{"compound": "SnCuY₃S₇", "space_group": "P6₃, no. 173", "system": "phosphorus atom occupying a sulfur lattice site (P(S)) (site 1 of 3), sublattice concentration 1/14", "method": "hybrid DFT (HSE06)", "theoretical largest spacing between adjacent energy levels near the Fermi level [eV]": 2.014, "theoretical energy separation between the highest filled and lowest empty states [eV]": 0.000, "M_tot per cell [μ_B]": 0.999, "maximum site-projected spin moment [μ_B]": 0.222}
{"compound": "FeZr₃ (110) surface", "space_group": "P4/mmm, no. 123", "system": "t_film = 4.5 Å", "method": "DFT (r2SCAN)", "E_vac − E_F [eV]": 3.8}
{"compound": "YAuSi", "space_group": "Pnma", "system": "(001) surface, 15.4 Å film", "method": "DFT-PBEsol", "E_vac − E_F [eV]": 3.2}
{"compound": "In2Al2AsSb3", "space_group": "P1", "system": "neutral As interstitial, 32-atom cell, from the pure elements", "method": "PET-OMat-S (machine-learned potential)", "ΔE_f [eV]": 1.6}
{"compound": "V₃Ti", "space_group": "P4/nmm, no. 129", "method": "SevenNet-l3i5 (machine-learned potential)", "formation energy per atom [eV atom⁻¹]": 0.0}
{"compound": "NbVO5", "space_group": "P-1", "method": "r2SCAN+rVV10", "remark": "doubtful: it includes the strain energy of another functional's geometry", "formation energy referenced to the C2/m phases of Nb₂O₅ and V₂O₅ [meV atom⁻¹]": 20.61}
{"compound": "PdSrSi₃", "space_group": "I4mm, no. 107", "system": "arsenic atom occupying a silicon lattice site (As(Si)) (5-fold site), sublattice concentration 1/27", "method": "DFT (r2SCAN)", "lattice constant a [Å]": 4.313, "average distance from the impurity site to the 5 nearest atoms [Å]": 2.654, "per-atom volume change ΔV/V_0 [%]": 0.487}
{"compound": "NiCo₂Ta (0001) surface", "space_group": "R3̄m, no. 166", "system": "t_film = 18.5 Å", "method": "DFT (r2SCAN)", "remark": "doubtful: it includes the strain energy of another functional's geometry", "γ_surf [J/m²]": 2.6}